[r2SCAN+rVV10] W2Sn2Te3S5 in P1: calculated band gap = 0.00 eV
[r2SCAN] TaNbP2 in C2: lattice constant a = 4.703 Å, lattice constant b = 11.48 Å, lattice constant c = 7.434 Å
[r2SCAN] Ta2Mo(100) in C2/m, 16.0 Å film: mean distance to the nearest neighbour = 2.710 Å, distance between the film's outermost nuclei = 14.54 Å, shortest distance between two atoms = 2.497 Å
[HSE06] BaPbF6 in R-3m, substitutional O on the F site, 4.17% O: calculated widest gap near the Fermi level = 4.059 eV, calculated gap between filled and empty levels = 4.059 eV, net spin moment of the cell = 1 μB, largest spin moment on one atom = 0.916 μB
[r2SCAN+rVV10] GeSi7 in I-42m, substitutional Sb on the Si site (site 2 of 3), 1 in 28 (remark: doubtful: it includes the strain energy of another functional's geometry): substitution energy = 1.07 eV
[PBEsol] Heusler NbNi2Ga in Fm-3m, Hf substituting for Nb, 1 in 8: density of states within about 0.4 eV of the Fermi level = 0.668 states/eV per atom
[r2SCAN] TaMo7 in P4/mmm: density of states within about 0.4 eV of the Fermi level = 0.491 states/eV per atom
[r2SCAN+rVV10] Mo2Se3Te in Imm2, substitutional Bi on the Mo site (site 2 of 3), 25% Bi: calculated gap between filled and empty levels = 0.000 eV